Simulation summary

formula & case & functional & remark & net s spin on the atom (in its PAW sphere) [electrons] & net p spin on the atom (in its PAW sphere) [electrons] \\
\hline
amorphous In-Ga-Zn oxide (In:Ga:Zn = 1:2:1) & O atom (neighbours Ga at 1.80 Å (which has 3 O), Ga at 1.80 Å (4 O); 2.93 Å from the defect) at an O vacancy (charge +1; the missing O was bonded to 3 Ga; nearest metals Ga at 1.8 Å, Ga at 1.8 Å, Ga at 2.4 Å, Ga at 3.3 Å and Zn at 3.4 Å) & HSE06 on r2SCAN geometries & a learned potential made the glass; this form is never the stable one in HSE06 & 0.006 & 0.095 \\